Computed values

At the PBE+D3 level, SnCs2I6 double perovskite ((110)-plane biaxial strain: -0.5%) shows a lowest Γ-point phonon frequency excluding acoustic modes (imaginary reported as negative) of 18.79 cm-1. At the DFT (PBEsol) level, a sheet of HfSnTe4 shows a lowest Γ-point phonon frequency excluding acoustic modes (imaginary reported as negative) of 10.84 cm-1.